Calculated properties

Formula, Space group, System, Theory, Remark, Result
IrCu7, P4/mmm, +1.8% shear strain between [100] and [001], PET-OMat-S (machine-learned potential), -, elastic strain energy 1.102 meV/atom; stress in shear 1.610 GPa
ScAg2O4, I41/a, +1% biaxial strain in the (001) plane, PET-OMat-S (machine-learned potential), -, "elastic strain energy 1.679 meV/atom; average in-plane normal stress (+ tensile, − compressive) 2.251 GPa"
51R-silicon carbide, -, "+3.6% uniaxial strain along [0001], other dimensions held", Tersoff (force field), -, elastic strain energy 21.81 meV/atom; uniaxial normal stress (compression negative) 18.68 GPa
In5Ga3Se7S, No. 156, +1.6% biaxial strain in the (0001) plane, r2SCAN+D3(BJ), -, "elastic strain energy 3.956 meV/atom; average in-plane normal stress (+ tensile, − compressive) 1.473 GPa"
In2ZnSiO4, No. 12, +1.5% biaxial strain in the (001) plane, PET-MAD-S 1.6 (machine-learned potential), -, "elastic strain energy 5.437 meV/atom; average in-plane normal stress (+ tensile, − compressive) 4.778 GPa"
Y2Pt4ZnGa3, No. 115, -1.2% uniaxial strain along [110], SevenNet-0 (machine-learned potential), -, elastic strain energy 0.586 meV/atom; uniaxial normal stress (compression negative) -0.870 GPa
stannite-type Cu2HgSiTe4, -, -2% uniaxial strain along [100], PET-MAD-S 1.6 (machine-learned potential), -, elastic strain energy 1.336 meV/atom; uniaxial normal stress (compression negative) -0.725 GPa
CaCu3PdZn2, No. 42, "+1.6% biaxial strain in the (001) plane, other dimensions held", DFT (PBEsol), -, "elastic strain energy 5.304 meV/atom; average in-plane normal stress (+ tensile, − compressive) 3.621 GPa"
MoSe2, C2/m, +2.25% biaxial strain in the (100) plane, rVV10, -, "elastic strain energy 10.08 meV/atom; average in-plane normal stress (+ tensile, − compressive) 3.197 GPa"
Ag2CeN2, No. 164, +2.4% biaxial strain in the (0001) plane, r2SCAN+D3(BJ), -, "elastic strain energy 9.996 meV/atom; average in-plane normal stress (+ tensile, − compressive) 4.579 GPa"
TaWIr6, No. 187, +2% biaxial strain in the (0001) plane, SevenNet-0 (machine-learned potential), -, "elastic strain energy 14.44 meV/atom; average in-plane normal stress (+ tensile, − compressive) 7.445 GPa"
RbCdSbCl6, No. 149, +1.2% biaxial strain in the (0001) plane, DFT (PBEsol), -, "elastic strain energy 0.775 meV/atom; average in-plane normal stress (+ tensile, − compressive) 0.345 GPa"
AgCuCdSiTe4, No. 82, +1.6% biaxial strain in the (001) plane, DFT (PBEsol), -, "elastic strain energy 2.048 meV/atom; average in-plane normal stress (+ tensile, − compressive) 0.791 GPa"
Mg3Pd4Ga2, No. 164, +2.4% biaxial strain in the (0001) plane, r2SCAN meta-GGA, doubtful, elastic strain energy 12.23 meV/atom
InBPSb, No. 156, -3.6% uniaxial strain along [1-100], MACE-MPA-0 (machine-learned potential), -, elastic strain energy 7.488 meV/atom; uniaxial normal stress (compression negative) -3.008 GPa
W3Si2, No. 127, +2% biaxial strain in the (001) plane, PET-OMat-S (machine-learned potential), -, "elastic strain energy 7.800 meV/atom; average in-plane normal stress (+ tensile, − compressive) 4.544 GPa"
chalcopyrite copper indium telluride, -, +2% biaxial strain in the (001) plane, r2SCAN meta-GGA, -, "elastic strain energy 4.222 meV/atom; average in-plane normal stress (+ tensile, − compressive) 1.133 GPa"
ZrTiIr4Cu2, No. 123, +1% biaxial strain in the (100) plane, MACE-MPA-0 (machine-learned potential), -, "elastic strain energy 3.129 meV/atom; average in-plane normal stress (+ tensile, − compressive) 3.338 GPa"
MnCu3Zn4, No. 123, -0.75% biaxial strain in the (100) plane, r2SCAN meta-GGA, doubtful, "elastic strain energy 0.742 meV/atom; average in-plane normal stress (+ tensile, − compressive) -1.173 GPa"
La12PdAuIn4, P-62m, -0.75% biaxial strain in the (0001) plane, PET-OMat-S (machine-learned potential), -, "elastic strain energy 0.176 meV/atom; average in-plane normal stress (+ tensile, − compressive) -0.132 GPa"
Ga2SeS, No. 8, -1% uniaxial strain along [100], rev-vdW-DF2, doubtful: it relaxed to a cell whose proportions differ from the given one's by over 8%, elastic strain energy 0.379 meV/atom; uniaxial normal stress (compression negative) -0.637 GPa
Ag2HgSiS3Te, No. 8, +2% biaxial strain in the (010) plane, r2SCAN meta-GGA, -, "elastic strain energy 5.077 meV/atom; average in-plane normal stress (+ tensile, − compressive) 1.699 GPa"
antiperovskite Ba3SnO, No. 221, "+3% biaxial strain in the (001) plane, other dimensions held", PET-MAD-S 1.6 (machine-learned potential), -, "elastic strain energy 16.67 meV/atom; average in-plane normal stress (+ tensile, − compressive) 2.549 GPa"
magnesium acetylide (MgC2), No. 136, +3% biaxial strain in the (100) plane, r2SCAN meta-GGA, -, "elastic strain energy 4.962 meV/atom; average in-plane normal stress (+ tensile, − compressive) 2.094 GPa"
cubic perovskite strontium metasilicate, -, -1.5% biaxial strain in the (001) plane, r2SCAN meta-GGA, -, "elastic strain energy 5.489 meV/atom; average in-plane normal stress (+ tensile, − compressive) -5.873 GPa"
Y3Au2Ag3, P-62m, "+3% uniaxial strain along [11-20], other dimensions held", SevenNet-l3i5 (machine-learned potential), -, elastic strain energy 6.432 meV/atom; uniaxial normal stress (compression negative) 2.834 GPa
W4Mo3, R-3m, -2.4% biaxial strain in the (0001) plane, EAM (force field), -, "elastic strain energy 29.40 meV/atom; average in-plane normal stress (+ tensile, − compressive) -12.50 GPa"
titanium monosilicide (TiSi), No. 65, +1% uniaxial strain along [001], MACE-MPA-0 (machine-learned potential), -, elastic strain energy 0.510 meV/atom; uniaxial normal stress (compression negative) 1.114 GPa
NaSr2Fe2N3, No. 15, -4.5% uniaxial strain along [100], PET-OMat-S (machine-learned potential), -, elastic strain energy 5.579 meV/atom; uniaxial normal stress (compression negative) -2.425 GPa
PbGeSeO6, No. 149, "+1.5% uniaxial strain along [0001], other dimensions held", N12, -, elastic strain energy 0.936 meV/atom; uniaxial normal stress (compression negative) 2.192 GPa
Sr2MgO2I2, No. 12, +2% biaxial strain in the (001) plane, DFT (PBEsol), -, "elastic strain energy 5.138 meV/atom; average in-plane normal stress (+ tensile, − compressive) 1.677 GPa"
Nb5Ir7, No. 25, +1.2% uniaxial strain along [010], CHGNet 0.3.0 (machine-learned potential), -, elastic strain energy 0.673 meV/atom; uniaxial normal stress (compression negative) 0.963 GPa